DFT results

[PBEsol+D3(BJ)] SnO2 (tin dioxide) (space group P6222, no. 180) (remark: doubtful): direction-averaged hole mass mh (harmonic mean) = 4.059 mₑ
[r2SCAN meta-GGA] Hg2STe (space group P3m1, no. 156): atomic volume = 30.8 A^3/atom
[DFT (PBEsol)] BaRbI3 (space group Pnma, no. 62): ρ = 4.451 g cm⁻³, mean distance to the closest neighbouring atom = 3.453 Å, lattice constant a = 9.076 Å, length of lattice vector b = 5.132 Å, lattice parameter c = 19.33 Å, ⟨dNN⟩ (Ba site, 6-fold coordination) = 3.459 Å
[DFT (PBEsol)] GaAlOs4O8 (space group F-43m, no. 216): magnetization M = 0.19 Bohr magnetons per atom
[DFT (PBEsol)] TiZrSr2O6 (space group P4/mmm, no. 123): atomic volume = 13.0 A^3/atom
[SevenNet-0 (machine-learned potential)] Tl2TeCl6 (space group Fm-3m, no. 225), +1.5% biaxial strain in the (001) plane, other dimensions held: E_strain = 1.034 meV atom⁻¹, ⟨σ∥⟩ (tension positive) = 0.334 GPa
[DFT (PBEsol)] CsCl-type YZn: electronic DOS in a window of about ±0.2 eV centered on the Fermi energy = 1.142 states/eV per atom, average vF = 2.912 10⁵ m/s, intraband plasma frequency ωp (isotropic average) = 4.132 eV, direction-averaged ρλ = 10.25 10⁻¹⁶ Ω m²
[DFT (PBE)] NaGe2N3 (space group Cmc21, no. 36): theoretical minimum direct energy gap = 2.447 eV
[PET-OMAD-S (machine-learned potential)] Sc2YN3 (space group Immm, no. 71): enthalpy of formation = -1.97 eV per atom
[PBE+D3(BJ)] WTiMo2Te8 (space group Pm), +4.5% biaxial strain in the (010) plane, other dimensions held: electronic DOS in a window of about ±0.4 eV centered on the Fermi energy = 0.513 states/eV per atom, ⟨σ∥⟩ (tension positive) = 4.333 GPa
[r2SCAN meta-GGA] AlCd2InO5 (space group P63/mmc): ρ = 6.013 g cm⁻³, mean distance to the closest neighbouring atom = 2.111 Å, lattice constant a = 3.409 Å, lattice parameter c = 24.51 Å, ⟨dNN⟩ (Al site, 6-fold coordination) = 2.137 Å
[vdW-DF-cx] ZrBe5 (space group P6/mmm, no. 191): theoretical E_gap = 0.00 eV
[DFT-LDA] CdCaSi2O6 (space group C2/c, no. 15): electron effective mass = 0.42 mₑ
[DFT (PBE)] CaSO4 (calcium sulfate) (space group F-43m, no. 216), +1% uniaxial strain along [111]: electron effective mass = 0.70 mₑ
[DFT (PBEsol)] AlInO3 (space group R3c, no. 161), +4.5% biaxial strain in the (11-20) plane: E_strain = 37.15 meV atom⁻¹, ⟨σ∥⟩ (tension positive) = 12.14 GPa
[MACE-MPA-0 (machine-learned potential)] Sn2WHfO8 (space group Pmmm, no. 47): VRH shear modulus G = 75.99 GPa, VRH Young's modulus = 200.7 GPa
[r²SCAN+D3(BJ)] I-gold(I) bromide, +3.6% shear strain between [001] and [100]: direction-averaged hole mass mh (harmonic mean) = 0.470 mₑ, E_strain = 0.095 meV atom⁻¹, shear stress = 0.025 GPa
[GW (G0W0 from PBEsol)] cubic calcium titanate (space group Pm-3m, no. 221), at 2.5 GPa: theoretical minimum direct energy gap = 4.149 eV [experiment: CaTiO3 (orthorhombic perovskite, Pnma) at ambient pressure: smallest direct gap 3.5 eV (Gamma-Gamma, approximate)]
[PET-MAD-S 1.6+D3(BJ) (machine-learned potential)] Ga3In2PAs4 (space group R3m, no. 160): lowest ω_opt(Γ) (< 0 if imaginary) = 37.47 cm-1
[DFT (PBE)] Cs2Ge2Cl3Br3 (space group Cm), at 2 GPa: atomic volume = 31.3 A^3/atom
[HSE06 hybrid DFT] InGa2AuSb4 (space group Pmm2): theoretical E_gap = 0.00 eV
[MACE-MPA-0 (machine-learned potential)] Ni3Pt3Fe2 (space group P-4m2, no. 115): bulk modulus = 217 GPa
[r2SCAN meta-GGA] GeZnO2 (space group Cmmm, no. 65): theoretical E_gap = 0.74 eV
[HSE06@PBE] ZrSi2O6 (space group C222, no. 21), -2.4% biaxial strain in the (001) plane: theoretical minimum direct energy gap = 6.904 eV
[DFT (PBEsol)] Hf2SrBaO6 (space group P4/mmm, no. 123) (remark: doubtful): direction-averaged hole mass mh (harmonic mean) = 1.214 mₑ
[PBE+U] FeCaGeO4 (space group Pnma, no. 62): enthalpy of formation = -2.43 eV per atom
[DFT (PBE)] PbMg5 (space group R32, no. 155), on the lattice of Mg5Au: theoretical E_gap = 0.00 eV
[SevenNet-l3i5 (machine-learned potential)] HfTi3Si4 (space group Pmmm), +1.5% biaxial strain in the (001) plane: E_strain = 2.046 meV atom⁻¹, ⟨σ∥⟩ (tension positive) = 1.368 GPa
[DFT (PBEsol)] Ta3WVC5 (space group Imm2), +1% biaxial strain in the (001) plane: lattice constant a = 3.120 Å, length of lattice vector b = 4.416 Å, lattice parameter c = 15.36 Å, ρ = 13.14 g cm⁻³, mean distance to the closest neighbouring atom = 2.177 Å, minimum first-shell coordination distance d_min of C = 2.148 Å
[DFT (PBE)] SnHf2SiO8 (space group P-1, no. 2), +1% biaxial strain in the (010) plane, other dimensions held (remark: doubtful: it includes the strain energy of another functional's geometry): E_strain = -8.340 meV atom⁻¹
[DFT (PBE)] WTaC2 (space group Imm2, no. 44) (remark: doubtful: it includes the strain energy of another functional's geometry): enthalpy of formation = -0.21 eV per atom
[r2SCAN meta-GGA] BaCoAlF7 (space group C2/c): magnetization M = 0.30 Bohr magnetons per atom